Calculated properties

Compound  System  Functional  Result
gaseous Ag(CO)⁺  singlet, cation of: carbonylsilver  ωB97X-D3(BJ)  Hirshfeld charge on the Ag atom 0.78 e; Hirshfeld charge on the carbonyl ligand 0.22 e
gaseous AgBr  name: silver monobromide  ωB97X-D3(BJ)  Hirshfeld charge on the Ag atom 0.40 e; Hirshfeld charge on the Br atom -0.40 e
gaseous Ag(OH)  name: hydroxosilver  ωB97X-D3(BJ)  Hirshfeld charge on the Ag atom 0.40 e; Hirshfeld charge on the hydroxo ligand -0.40 e
gaseous Ag(Me-amd)⁺  doublet, cation of: (N,N'-dimethylacetamidinato)silver  ωB97X-D3(BJ)  Hirshfeld charge on the Ag atom 0.58 e; Hirshfeld charge on the N,N'-dimethylacetamidinato ligand 0.42 e; Hirshfeld spin population on the Ag atom 0.01; Hirshfeld spin population on the N,N'-dimethylacetamidinato ligand 1
gaseous Ag(C2H4)⁻  singlet, in loosely held pieces, anion of: (ethylene)silver  ωB97X-D3(BJ)  Hirshfeld charge on the Ag atom -0.87 e